Calculated properties

Ag2CuAl2 in Imm2, (010) surface, 5.6 Å film
functional: r²SCAN
mean NN distance: 2.604 Å
film thickness (nucleus to nucleus): 3.997 Å
minimum distance between any two atoms: 2.514 Å

Ti2PdZn in F-43m, cubic, Ga substituting for Zn (Ga_Zn), site fraction 1/8
functional: GGA-PBEsol
energy of substitution: -0.6 eV

In3Ga2Al2As7 in P1, neutral In vacancy (site 1 of 3), 28-atom cell, from the pure elements
functional: GGA-PBEsol
remark: doubtful
energy of formation: 3.2 eV

K2NaCrF6 in Fm-3m
functional: HSE
calculated electronic band gap: 5.9 eV

TaNbGe in Pnma, orthorhombic, In substituting for Ge (In_Ge), site fraction 1/8
functional: optB88-vdW
remark: doubtful: it includes the strain energy of another functional's geometry
energy of substitution: 1.9 eV

Hf3CrAl3Ge2 in P31m, trigonal, neutral Al vacancy (V_Al), 27-site supercell
functional: AM05
density of states N(E) averaged over approximately EF ± 0.4 eV: 0.589 states/eV per atom
spin polarization near the Fermi level: -15.58 %
M_tot per cell: 1.831 μB
largest on-site spin moment: 1.068 μB

Sc4PtPd2Zn in R-3m, rhombohedral, Hf substituting for Sc (Hf_Sc) (14-fold site), site fraction 1/16
functional: GAM
density of states N(E) averaged over approximately EF ± 0.4 eV: 0.867 states/eV per atom

anatase titanium dioxide in I4_1/amd, tetragonal, -1% biaxial strain in the (001) plane
functional: PBE0
calculated width of the largest electronic gap close to EF: 4.511 eV
calculated energy separation between the highest filled and lowest empty states: 4.511 eV
observed: unstrained TiO2 (anatase, I41/amd): band gap = 3.2 eV

Hf2Ta4C5 in C2/m, monoclinic, Si substituting for C (Si_C) (next to 6 Hf), site fraction 1/15
functional: r2SCAN+rVV10
remark: doubtful: it includes the strain energy of another functional's geometry
energy of substitution: 1.8 eV

HfPt6Ga in P4/mmm
functional: r2SCAN+SOC
volume: 15 Å³/atom

Sc4GeO8(100) in C2/m, monoclinic, film 5.0 angstroms in thickness
functional: r2SCAN+D3(BJ)-ATM
ionisation energy: 6.4 eV

Ta3B2 in P4/mbm
functional: r²SCAN
density of states N(E) averaged over approximately EF ± 0.4 eV: 0.267 states/eV per atom

Y8C3Se4O in R-3m, neutral Se vacancy (site 2 of 2), 32-atom cell
functional: HSE
density of states N(E) averaged over approximately EF ± 0.4 eV: 0.260 states/eV per atom

BaBeAsH in P3m1, trigonal
functional: SevenNet-l3i5 (machine-learned potential)
elastic constant C44: 28.22 GPa
Poisson's ratio from the Hill-averaged bulk and shear moduli: 0.295
longitudinal wave velocity of the polycrystalline aggregate: 4.440 km s⁻¹
transverse sound velocity vt of the polycrystalline aggregate: 2.395 km s⁻¹
Debye temperature from elastic constants: 296.3 K

HfOsAs(10-10) in P-62m, hexagonal, film 22.5 angstroms in thickness
functional: MS-B86bl
density of states N(E) averaged over approximately EF ± 0.2 eV: 0.529 states/eV per atom

CsAuH3(100) in I4/mmm, tetragonal, film 12.5 angstroms in thickness
functional: HSEsol
E_vac − E_CBM: 2.0 eV